Computed values

α-lanthanum sulfide, hydrogen interstitial
functional: r²SCAN+rVV10, against HSE06's band edges
deepest defect level measured from the nearest band edge: 0.36 eV
donor ionization energy: 0.36 eV
acceptor level of interstitial hydrogen above the valence-band maximum: 1.37 eV

MgCdSe2/In2PAs (anion first, ε = +0.5% in In2PAs)
functional: r²SCAN
remark: positive if it keeps its carrier in the second material
valence band offset (VBO): 0.671 eV
conduction-band discontinuity ΔE_C: 0.830 eV

NiAs-type PtSb(11-20) slab (space group #194)
functional: PBE
surface energy σ: 0.6 J m-2

NbSiAs2Te (space group #156)
functional: r²SCAN+rVV10
calculated energy band gap: 0.0 eV

NiSi2 on Si, type B, 1/3 Sn in plane 1, doped to 2.5 × 10²⁰ cm⁻³
functional: PBE
n-type Schottky barrier height: 0.388 eV
interfacial separation energy: 2.22 J m-2
Fermi-level depth (in the slab's own bands): 0.00 eV
log₁₀ ρ_c (p-type): -8.90 Ω cm²

Ti8CN4 (space group #115)
functional: r2SCAN
theoretical density: 4.93 g/cm3
formation energy with respect to competing phases: 56 meV per atom
atomization energy per atom: 6.38 eV/atom
D(E_F): 0.57 per eV per atom

La2Pd2Cd (space group P4/mbm)
functional: r²SCAN+rVV10
calculated energy band gap: 0.0 eV

Ce2N2Te(001) slab (space group #12)
functional: r²SCAN+rVV10
surface energy σ: 0.6 J m-2